HSE run on Al on Si's site near the interface of SiO2 on the polar faces of 4H-SiC, 3.2 Å into the 4H-SiC from interface 1, the Si face, (0001), of 4H-SiC against SiO2, at a site bonded to 4 C (remark: one site in one model; shallow levels aren't counted; a charge may be bound only by the small cell) finished: most stable defect charge state at the valence-band edge of 4H-SiC = 0.00 e, lowest-formation-energy charge state at the 4H-SiC conduction band minimum = -1 e